crystal; space group; functional; Voigt–Reuss–Hill shear modulus [GPa]; polycrystalline Young's modulus (Hill) [GPa]; elastic modulus C11 [GPa]; elastic modulus C12 [GPa]; elastic modulus C13 [GPa]; elastic modulus C33 [GPa]
CsLiTeCl6; P312; PBEsol; 5.50; 14.60; 23.29; 10.78; 10.27; 18.54